DFT results

Within DFT-HSE06, Cu2In4SbAsTe4 [C222, #21] is found to have a computed band gap of 0.6 eV.